ωB97M-V/SMD//B3LYP-D4 predicts that aqueous Ge–H oxidation of germanium, modeled as a Ge(GeH3)2(OH)-H cluster, with peracetic acid as the oxidant (3 further explicit waters, etchant at 1 mol/L, one-step oxidation) (remark: this method missed its lab check) has a relative Gibbs energy of the pre-reactive complex (25 °C, separated reactants as zero) of 13.2 kJ/mol and a free energy of the product complex with respect to the isolated reactants at 25 °C of -369.3 kJ/mol.

ωB97M-V/SMD//B3LYP-D4 gives the wet-etch step in which HF in water breaks the Si-N bond of the SiCN cluster model Si(OH)3-NHSi(CH3)3 (3 further explicit waters, etchant at 1 mol/L, associative path) (remark: this method missed its lab check) a relative Gibbs energy of the pre-reactive complex (25 °C, separated reactants as zero) of 14.8 kJ/mol, a first transition-state free energy referenced to the reactants at infinite separation (silicon–fluorine bond formation, 25 °C) of 23.3 kJ/mol, a Gibbs free energy change for forming the intermediate adduct from the separated reactants at 25 °C of -22.5 kJ/mol, a G(TS2) − G(separated reactants) for the Si–N bond-breaking step at 25 °C of -6.4 kJ/mol and a free energy of the product complex with respect to the isolated reactants at 25 °C of -34.7 kJ/mol.

ωB97M-V/SMD//B3LYP-D4 gives Si–Si bond oxidation by H2O2 in the presence of NH3 in water (SiH2(SiH3)-SiH3 cluster model of Si) (3 further explicit waters, etchant at 1 mol/L, its parts already together, multistep oxidation) (remark: this method missed its lab check) a relative Gibbs energy of the pre-reactive complex (25 °C, separated reactants as zero) of 28.0 kJ/mol, a relative Gibbs energy of TS1 (Si-O bond forming and H transfer, 25 °C, separated reactants taken as zero) of 63.2 kJ/mol, a Gibbs free energy change for forming the intermediate adduct from the separated reactants at 25 °C of 56.9 kJ/mol, a relative free energy ΔG of transition state 2 (Si–O formation with rupture of Si–Si and O–O) at 25 °C with the separated reactants taken as zero of 86.0 kJ/mol and a free energy of the product complex with respect to the isolated reactants at 25 °C of -461.4 kJ/mol.

ωB97M-V/C-PCM//B3LYP-D4 gives the aqueous cleavage of the Si-O bond of Si(OPO(OH)2)(OSiH3)2-OSiH3 (a cluster model of SiO2) by HF with H3O⁺ (3 further explicit waters, etchant at 1 mol/L, its parts already together, associative path) (remark: this method missed its lab check) a relative Gibbs energy of the pre-reactive complex (25 °C, separated reactants as zero) of 8.0 kJ/mol, a relative Gibbs energy of TS1 (Si-F bond forming and H transfer, 25 °C, separated reactants taken as zero) of 51.6 kJ/mol, a G_rel of the 1st intermediate (adduct, T = 25 °C, referenced to separated reactants) of 22.9 kJ/mol, a relative Gibbs energy of TS2 (hydrogen transfer, 25 °C, separated reactants as zero) of 41.8 kJ/mol, a free energy of intermediate 2 (an adduct) with respect to the isolated reactants at 25 °C of 21.2 kJ/mol and a TS3 free energy vs. free reactants (Si-O bond rupture, 25 °C) of 24.6 kJ/mol.

PBE0-D3(BJ)/SMD//B3LYP-D4 gives the Si–H bond-breaking reaction of Si(OH)2F-H with water in the aqueous phase (3 further explicit waters, in pure water, associative path) (remark: this method missed its lab check) a relative Gibbs energy of the pre-reactive complex (25 °C, separated reactants as zero) of 4.6 kJ/mol, a ΔG‡(TS1) relative to separated reactants (Si–O formation + 2 H transfers, 25 °C) of 59.8 kJ/mol, a Gibbs free energy change for forming the intermediate adduct from the separated reactants at 25 °C of 55.7 kJ/mol, a free energy of the second transition state (Si–H bond breaking and hydrogen transfer) with respect to the isolated reactants at 25 °C of 75.7 kJ/mol and a free energy of the product complex with respect to the isolated reactants at 25 °C of -66.1 kJ/mol.

PBE0-D3(BJ)/SMD//B3LYP-D4 predicts that aqueous Si-Ge scission with F⁻ as the etching species (SiF3-GeH3 cluster for SiGe) (3 further explicit waters, etchant at 1 mol/L, associative path) (remark: this method missed its lab check) has a relative Gibbs energy of the pre-reactive complex (25 °C, separated reactants as zero) of 37.8 kJ/mol, a G_rel of the 1st intermediate (adduct, T = 25 °C, referenced to separated reactants) of -17.6 kJ/mol, a Gibbs free energy change ΔG on going from the separated reactants to the second TS (Si–O bond formation) at 25 °C of 6.8 kJ/mol, a free energy of intermediate 2 (an adduct) with respect to the isolated reactants at 25 °C of -3.8 kJ/mol, a TS3 free energy vs. free reactants (Si-Ge bond rupture, 25 °C) of 38.2 kJ/mol and a ΔG(isolated reactants → IM3) at 25 °C (bond broken and new group on the center in IM3) of 8.2 kJ/mol.

PBE0-D3(BJ)/SMD//B3LYP-D4 gives Si–O bond scission in aqueous Si(OSiH3)(OH)F-OSiH3, a molecular model of SiO2, by H2O with the aid of H3PO4 (3 further explicit waters, etchant at 1 mol/L, associative path) (remark: this method missed its lab check) a relative Gibbs energy of the pre-reactive complex (25 °C, separated reactants as zero) of 15.5 kJ/mol, a first transition-state free energy referenced to the reactants at infinite separation (silicon–oxygen bond formation, 25 °C) of 64.9 kJ/mol, a G_rel of the 1st intermediate (adduct, T = 25 °C, referenced to separated reactants) of 41.2 kJ/mol, a relative Gibbs energy of TS2 (hydrogen transfer, 25 °C, separated reactants as zero) of 52.3 kJ/mol, a free energy of intermediate 2 (an adduct) with respect to the isolated reactants at 25 °C of 48.6 kJ/mol and a free energy of adduct intermediate IM3 with respect to the isolated reactants at 25 °C of 56.2 kJ/mol.

ωB97M-V/SMD//B3LYP-D4 gives the aqueous cleavage of the Si-O bond of Si(OSiH3)2(NH2)-OSiH3 (a cluster model of silicon oxynitride) by water (helped by H3PO4) (3 further explicit waters, etchant at 1 mol/L, associative path) (remark: this method missed its lab check) a relative Gibbs energy of the pre-reactive complex (25 °C, separated reactants as zero) of 22.2 kJ/mol, a first transition-state free energy referenced to the reactants at infinite separation (silicon–oxygen bond formation, 25 °C) of 30.6 kJ/mol, a G_rel of the 1st intermediate (adduct, T = 25 °C, referenced to separated reactants) of 12.9 kJ/mol, a relative Gibbs energy of TS2 (hydrogen transfer, 25 °C, separated reactants as zero) of 27.3 kJ/mol, a free energy of intermediate 2 (an adduct) with respect to the isolated reactants at 25 °C of -0.1 kJ/mol and a TS3 free energy vs. free reactants (H transfer with Si-O bond rupture, 25 °C) of 27.6 kJ/mol.

LC-ωPBE-D3(BJ)/SMD//B3LYP-D4 predicts that the Ge–Si bond-breaking step for Ge(OSiH3)(SiH3)2-SiH3 + HF2⁻ in aqueous solution (cluster model of the SiGe underlying the native oxide) (3 further explicit waters, etchant at 1 mol/L, associative path) (remark: this method missed its lab check) has a relative Gibbs energy of the pre-reactive complex (25 °C, separated reactants as zero) of 32.6 kJ/mol, a ΔG‡(TS1) relative to separated reactants (Ge–F formation + 2 H transfers, 25 °C) of 40.0 kJ/mol, a Gibbs free energy change for forming the intermediate adduct from the separated reactants at 25 °C of 40.3 kJ/mol, a Gibbs energy of the second transition state relative to the separated reactants (Ge-F forms, Ge-Si breaks and 2 H transfers, 25 °C) of 165.6 kJ/mol and a free energy of the product complex with respect to the isolated reactants at 25 °C of 4.0 kJ/mol.

ωB97M-V/C-PCM//B3LYP-D4 gives the cleavage of the germanium–hydrogen bond by aqueous F⁻ in germanium modeled as a Ge(GeH3)F2–H cluster (3 further explicit waters, etchant at 1 mol/L, associative path) (remark: this method missed its lab check) a relative Gibbs energy of the pre-reactive complex (25 °C, separated reactants as zero) of 44.1 kJ/mol, a G_rel of the 1st intermediate (adduct, T = 25 °C, referenced to separated reactants) of 0.9 kJ/mol, a Gibbs free energy change ΔG on going from the separated reactants to the second TS (Ge–O bond formation) at 25 °C of 41.1 kJ/mol, a free energy of intermediate 2 (an adduct) with respect to the isolated reactants at 25 °C of 35.4 kJ/mol, a Gibbs energy of the third transition state relative to the separated reactants (Ge-H breaks and 3 H transfers, 25 °C) of 128.7 kJ/mol and a free energy of the product complex with respect to the isolated reactants at 25 °C of -42.1 kJ/mol.

ωB97M-V/C-PCM//B3LYP-D4 gives the splitting of the silicon model compound SiF3-Si(SiH3)3 at the Si-Si bond by the OH⁻ anion in water (3 further explicit waters, etchant at 1 mol/L, associative path) (remark: this method missed its lab check) a relative Gibbs energy of the pre-reactive complex (25 °C, separated reactants as zero) of 45.5 kJ/mol, a G_rel of the 1st intermediate (adduct, T = 25 °C, referenced to separated reactants) of -79.0 kJ/mol, a Gibbs energy change from the separated reactants to transition state 2 (Si–Si bond scission) at 25 °C of -46.0 kJ/mol, a second-intermediate free energy referenced to the free reactants (bond broken, entering group bonded to the centre, 25 °C) of -54.8 kJ/mol, a ΔG(isolated reactants → IM3) at 25 °C (bond broken and new group on the center in IM3) of -40.2 kJ/mol and a relative Gibbs energy of TS4 (hydrogen transfer, 25 °C, separated reactants taken as zero) of -35.0 kJ/mol.

r2SCAN-D4/SMD//B3LYP-D4 gives the breaking of the Hf-O bond by H3PO4(aq) in hafnium silicate modeled as the cluster Hf(OH)3-OSi(OH)3 (3 further explicit waters, etchant at 1 mol/L, a path on which the metal first binds the new group) (remark: this method missed its lab check; includes the metal's uptake of water; the metal may hold too few waters; forms with a further bridge, which can be much lower, were left out) a relative Gibbs energy of the pre-reactive complex (25 °C, separated reactants as zero) of -70.9 kJ/mol, a first transition-state free energy referenced to the reactants at infinite separation (hafnium–oxygen bond formation, 25 °C) of -36.4 kJ/mol, a relative free energy ΔG of IM1 at 25 °C (bond still intact, new ligand other than water at the metal centre, separated reactants taken as zero) of -92.1 kJ/mol, a ΔG(IM2) relative to isolated reactants (bond unbroken, new metal-bound group other than H₂O, T = 25 °C) of -67.4 kJ/mol, a TS3 free energy vs. free reactants (Hf-O bond rupture, 25 °C) of -41.6 kJ/mol and a free energy of the product complex with respect to the isolated reactants at 25 °C of -61.6 kJ/mol.

PBE0-D3(BJ)/SMD//B3LYP-D4 predicts that the reaction in water in which HO2⁻ retains its O–O bond while cleaving the Ge–Si bond of a Ge(SiH3)(OH)2-SiH3 cluster used to model SiGe (3 further explicit waters, etchant at 1 mol/L, associative path) (remark: this method missed its lab check) has a relative Gibbs energy of the pre-reactive complex (25 °C, separated reactants as zero) of 1.7 kJ/mol, a Gibbs free energy change for forming the intermediate adduct from the separated reactants at 25 °C of 17.5 kJ/mol, a relative Gibbs energy of TS2 (Ge-Si cleavage and H transfer, 25 °C, separated reactants = 0) of 90.8 kJ/mol and a free energy of the product complex with respect to the isolated reactants at 25 °C of -0.4 kJ/mol.

PBE0-D3(BJ)/SMD//B3LYP-D4 gives the aqueous cleavage of the Si-N bond of Si(SiH3)(NH2)2-NHSiH3 (a cluster model of silicon-rich nitride) by HF2⁻ (3 further explicit waters, etchant at 1 mol/L, associative path) (remark: this method missed its lab check) a relative Gibbs energy of the pre-reactive complex (25 °C, separated reactants as zero) of 23.9 kJ/mol, a first transition-state free energy referenced to the reactants at infinite separation (silicon–fluorine bond formation, 25 °C) of 35.5 kJ/mol, a G_rel of the 1st intermediate (adduct, T = 25 °C, referenced to separated reactants) of -27.2 kJ/mol, a Gibbs free energy change ΔG on going from the separated reactants to the second TS (Si–F bond formation) at 25 °C of 38.5 kJ/mol, a free energy of intermediate 2 (an adduct) with respect to the isolated reactants at 25 °C of 10.2 kJ/mol and a relative Gibbs energy of the third transition state (hydrogen transfer, 25 °C, separated reactants = 0) of 27.3 kJ/mol.

PBE0-D3(BJ)/SMD//B3LYP-D4 gives the aqueous-phase attack of the HF2⁻ ion that cleaves the Si–N bond of Si(NH2)2(OH)-NH2 (a cluster representing silicon nitride) (3 further explicit waters, etchant at 1 mol/L, associative path) (remark: this method missed its lab check) a relative Gibbs energy of the pre-reactive complex (25 °C, separated reactants as zero) of 6.2 kJ/mol, a first transition-state free energy referenced to the reactants at infinite separation (silicon–fluorine bond formation, 25 °C) of 38.3 kJ/mol, a G_rel of the 1st intermediate (adduct, T = 25 °C, referenced to separated reactants) of -22.5 kJ/mol, a free energy of intermediate 2 (an adduct) with respect to the isolated reactants at 25 °C of -27.5 kJ/mol, a G(TS2) − G(separated reactants) for the Si–N bond-breaking step at 25 °C of -13.5 kJ/mol and a free energy of the product complex with respect to the isolated reactants at 25 °C of -30.6 kJ/mol.

LC-ωPBE-D3(BJ)/SMD//B3LYP-D4 gives H2F3⁻ attack on the germanium model cluster GeH(GeH3)2-H in water with cleavage of the Ge–H bond (3 further explicit waters, etchant at 1 mol/L, direct path with no adduct) (remark: this method missed its lab check) a relative Gibbs energy of the pre-reactive complex (25 °C, separated reactants as zero) of 28.2 kJ/mol, a ΔGTS relative to the free reactants at 25 °C (Ge–F formed, Ge–H broken, H transferred) of 141.5 kJ/mol and a free energy of the product complex with respect to the isolated reactants at 25 °C of 29.0 kJ/mol.